{"formula": "LiB2H7", "sg": "No. 91", "xc": "r²SCAN", "formation energy per atom [eV per atom]": -0.21}
{"formula": "ScZrNi2Si2", "sg": "No. 187", "xc": "r²SCAN", "formation energy per atom [eV per atom]": -0.84}
{"formula": "CoGa4Al", "sg": "No. 140", "xc": "the RPA on formation and cohesion (on r²SCAN's orbitals)", "remark": "from ferromagnetic hcp Co", "formation energy from exact exchange plus RPA correlation (EXX+RPA) [eV per atom]": -0.18}
{"formula": "YCrMoN4", "sg": "No. 91", "xc": "r²SCAN", "computed direct gap E_g^dir [eV]": 1.22}